Calculated properties

crystal & space group & case & method & calculated minimum vertical band gap [eV] & expt. \\
\hline
kesterite Cu2CdGeSe4 & I-4 & - & HSE06 & 0.998 & Cu2CdGeSe4 (α, stannite type, I-42m): band gap 1.29 eV \\
ordered BaAs$_{0.5}$P$_{3.5}$ & P1 & - & GW (G0W0@PBE) & 1.354 & - \\
SrAl$_{2}$S$_{4}$ & I422 & - & HSE06 & 5.016 & - \\
CsTl$_{2}$InBr$_{4}$ & P2/m & on the lattice of RbTl2InBr4 & r²SCAN & 2.356 & - \\
Rb$_{2}$MgCdF$_{6}$ & Fm-3m & +2.25% biaxial strain in the (001) plane & HSEsol & 7.008 & - \\
Pb$_{3}$CdSSe$_{3}$ & R3m & - & r²SCAN & 0.861 & - \\
ramsdellite TiO$_{2}$ & - & - & HSE06 & 4.270 & TiO2 (anatase, I41/amd): smallest direct gap 3.5 eV \\
SrPbCl4 & P4/mmm & on the lattice of BaPbCl4 & DD-RSH-CAM+SOC & 5.758 & - \\
SnPb$_{5}$S$_{2}$Te$_{4}$ & Cm & - & LAK & 1.041 & - \\
Cs$_{3}$SeO$_{4}$H & P-43m & - & B1WC & 3.752 & - \\
Ag$_{2}$Al$_{2}$SSe$_{3}$ & C2 & - & LDA & 1.265 & - \\
BiGaO$_{2}$S & P4mm & - & DD-RSH-CAM & 3.841 & - \\